BLYP gives CdTlSbS (R3m) a lowest optical phonon frequency at Γ (imaginary shown as negative) of 31.75 1/cm.